Simulation summary

With r²SCAN, we obtain for tetragonal La₄Rh₂Pd (I-42d, tetragonal) a ΔEf of -0.76 eV atom⁻¹. Calculations on monoclinic MoHS (P2₁/m, monoclinic) with r2SCAN+rVV10 yield a ΔEf of -0.42 eV atom⁻¹. Calculations on monoclinic InSbTe₄ (C2/m, monoclinic) with r2SCAN+rVV10 yield a ΔEf of -0.14 eV atom⁻¹. With r²SCAN, we obtain for hexagonal ErPdSn (P-62m, hexagonal) a ΔEf of -0.99 eV atom⁻¹. With r²SCAN, we obtain for orthorhombic Y₃Mg₃Zn₈ (Immm, orthorhombic) a ΔEf of -0.33 eV atom⁻¹. With r²SCAN, we obtain for rhombohedral Ba₂Mg₆PdGa (R-3m, rhombohedral) a ΔEf of -0.26 eV atom⁻¹. Calculations on monoclinic Y₂Au₂Ga₃ (C2/m, monoclinic) with r²SCAN yield a ΔEf of -0.74 eV atom⁻¹. Calculations on Sr2Ru2Rh3B4 (Fmmm) with r²SCAN yield a ΔEf of -0.52 eV atom⁻¹. With r2SCAN+rVV10, we obtain for rhombohedral KCd₄Sb₃ (R-3m, rhombohedral) a ΔEf of -0.24 eV atom⁻¹. Calculations on hexagonal TaNi₆Cu (P-6m2, hexagonal) with r²SCAN yield a ΔEf of -0.10 eV atom⁻¹. Calculations on Cs2PoF6 (P-3m1) with r²SCAN yield a ΔEf of -2.73 eV atom⁻¹. Calculations on orthorhombic LuPu₂O₆ (Immm, orthorhombic) with r²SCAN yield a ΔEf of -3.50 eV atom⁻¹. With r²SCAN, we obtain for monoclinic Ba₈Pt₃Ag₂ (C2/m, monoclinic) a ΔEf of -0.54 eV atom⁻¹. Calculations on trigonal LiGaSnF₆ (P312, trigonal) with r²SCAN yield a ΔEf of -2.79 eV atom⁻¹. With r2SCAN+rVV10, we obtain for monoclinic NaHgIF₂ (P2₁/m, monoclinic) a ΔEf of -1.75 eV atom⁻¹. Calculations on monoclinic Fe₃Cl₈ (C2/m, monoclinic) with r2SCAN+U+rVV10 yield a ΔEf of -1.04 eV atom⁻¹. Calculations on cubic TiNbFeCo (F-43m, cubic) with r²SCAN yield a ΔEf of -0.16 eV atom⁻¹. Calculations on orthorhombic CoAsTe (Pmn2₁, orthorhombic) with r²SCAN yield a ΔEf of -0.21 eV atom⁻¹. Calculations on tetragonal Rb₄AgCu₃F₁₂ (I4/mmm, tetragonal) with r2SCAN+U yield a ΔEf of -2.31 eV atom⁻¹. Calculations on β-iron monoboride with r²SCAN yield a ΔEf of -0.25 eV atom⁻¹. Experimentally, it has a formation enthalpy of -17 kcal/mol (298 K). Calculations on cubic ScTiRu₂ (Fm-3m, cubic) with r²SCAN yield a ΔEf of -0.70 eV atom⁻¹. Calculations on tetragonal Sc₂NiPd (P4/mmm, tetragonal) with r²SCAN yield a ΔEf of -0.69 eV atom⁻¹. With r2SCAN+rVV10, we obtain for monoclinic Cs₃Dy₂YTe₆ (C2/m, monoclinic) a ΔEf of -1.67 eV atom⁻¹. With r²SCAN, we obtain for orthorhombic Ca₃RhP₂ (Pnma, orthorhombic) a ΔEf of -1.13 eV atom⁻¹.